Calculated properties

Q: What does r²SCAN give for a Zn atom (with a share of the trapped electrons; neighbours O at 2.02, 2.06 and 2.17 Å; nearest metal Zn at 2.51 Å; 3.29 Å from the defect) at an O vacancy holding one H (charge -1; as H on metal; the missing O was bonded to 4 Zn; nearest metals Zn at 1.8 Å, Zn at 1.8 Å, Zn at 2.2 Å, Zn at 2.7 Å and Zn at 3.3 Å) in a-Ga-Zn-O (cation ratio Ga:Zn = 1:5) (remark: a learned potential made the glass; metals trap two of the electrons, and in HSE06 such forms are almost never as stable as charge +1)?
A: The defect-induced increase in the s-electron population of the atom's sphere is 0.09.

Q: What does RPBE on r2SCAN geometries give for an added Ru atom in a-Ir45Ta55 (inserted into the largest voids, then relaxed, average over sites) (remark: the same calculation in r2SCAN missed its lab check; a learned potential made the glass; single hops understate the barrier to diffusion)?
A: The activation energy of the lowest-barrier elementary jump is 1.38 eV.

Task: estimate the PBE0-D3(BJ)//ωB97X-D3(BJ) result for the gas-phase ion-pair formation e⁻ + ZnCl2(NCMe) → ZnCl2⁻ + MeCN⁺ + e⁻ (NCMe: acetonitrile) (remark: not checked against measurements).
Answer: Eth (thermochemical, 0 K) 11.27 eV

Q: What does rev-vdW-DF2//r2SCAN+rVV10 give for the reaction AlMe2(OiPr) → AlMe(OiPr)* + Me* (AlMe2(OiPr) = isopropoxodimethylaluminium) at a full inhibitor layer of acetic acid (bound by AcOH → C2H3O2* + ½ H2; 7.4 per nm²) on bare W(110) (1.48 nm² cell) (remark: not checked against measurements; from a constrained structure, not a true saddle; the inhibitors move aside, over an unknown barrier)?
A: The transition-state energy referenced to the reactants at infinite separation is 5.67 eV, the activation barrier relative to the adsorbed state is 6.93 eV and the increase in TS energy caused by the inhibitor, relative to the uninhibited surface, each at its best site is 8.22 eV.

Task: estimate the r2SCAN+rVV10 result for a surface Si atom (bonded to 3 N and Cl; 1.8 Å below the surface's top heavy atom; one of 9 alike) of β-Si3N4(0001) with 6.0 Cl and 6.0 NH per nm².
Answer: shortest Si–N bond 1.69 Å, longest Si–N bond length 1.73 Å and Si-Cl bond distance 2.07 Å

Q: What does transition-state theory on RPBE//r2SCAN+rVV10 give for the reaction PH3(g) → PH2* + H* (dissociative adsorption) at the two atoms of one dimer (bare Si and bare Si) on clean Si(001)-(2×1) under −3.0% biaxial strain (2.22 nm² supercell) (remark: r2SCAN+rVV10 missed its lab check on barriers)?
A: The log10(rate/s⁻¹) per free site from the gas at 1 Torr, 400 °C is 1.6, the log10(rate/s⁻¹) per free site from the gas at 1 Torr, 600 °C is 1.8, the log10(rate/s⁻¹) per free site from the gas at 1 Torr, 800 °C is 2.0, the log10(rate/s⁻¹) per free site from the gas at 1 Torr, 1000 °C is 2.1, the log10 k (s⁻¹) for barrier crossing from the adsorbed state, 400 °C is 7.7 and the log10 k (s⁻¹) for barrier crossing from the adsorbed state, 600 °C is 8.8.

Q: What does r2SCAN+rVV10 on rescaled r2SCAN geometries give for hydrogen trapped by the carbon vacancy in VC (No. 225) (remark: not checked against measurements; run without spin, though r2SCAN would give the crystal moments)?
A: The log₁₀(N_vac/N_host) for a trapped H fraction of 0.5 at T = 100 °C is -26.3, the log₁₀(N_vac/N_host) for a trapped H fraction of 0.5 at T = 400 °C is -14.5 and the log₁₀(N_vac/N_host) for a trapped H fraction of 0.5 at T = 800 °C is -9.1.

Q: What does HSE06 on r2SCAN geometries give for InAs (F-43m) with Ge on 3.7% of the In sites (6.6×10²⁰ cm⁻³) (periodic array of neutral dopants, at the undoped r2SCAN+rVV10 lattice, no spin-orbit coupling) (remark: not checked against measurements)?
A: The computed undoped host band gap is 0.399 eV.

Q: What does RPBE//PBE0-D3(BJ) give for the gas-phase reaction Ni(CH2CHCH2)Cp → Ni + cyclo[CH(CH2CHCH2)CHCHCHCH] (remark: not checked against measurements; a ground state's spin is unsure)?
A: The ΔHr(T = 298 K) is 361.9 kJ/mol.

Q: What does PBE0-D3(BJ)//ωB97X-D3(BJ) give for the gas-phase dissociative electron attachment e⁻ + SnCl3(OiPr) → SnCl2(OiPr) + Cl⁻ (remark: not checked against measurements)?
A: The Eth (thermochemical, 0 K) is 0.00 eV.

Q: What does detailed balance with unit sticking on optB88-vdW//rev-vdW-DF2 give for CpH adsorbed on Si-terminated ZrSi2(021) (axes c < a < b) (remark: the same calculation in rev-vdW-DF2 missed its lab check on binding energies)?
A: The log10 of the desorption rate constant in s⁻¹ at 200 °C is 3.3, the log10 of the desorption rate constant in s⁻¹ at 300 °C is 5.8 and the log10 of the desorption rate constant in s⁻¹ at 400 °C is 7.6.

Q: What does B3LYP-D4/C-PCM give for the fourth transition state in the aqueous cleavage of the Si-N bond of Si(NH2)2-NH in the ring Si(NH2)2NH(SiH2NH) (a cluster model of silicon nitride) by acid hydrolysis with H3O⁺ (3 further explicit waters, etchant at 1 mol/L, associative path; at this point: 2 H transfers)?
A: The interatomic distance r(Si-N) for the bond to the departing group is 1.929 Å and the magnitude of the imaginary vibrational frequency is 896 cm⁻¹.